First-principles data

tetragonal Au5Ni [P4/mmm]
functional: PET-OMat-S (machine-learned potential)
remark: without LO-TO splitting
highest-frequency Γ mode without LO–TO splitting: 202 cm^-1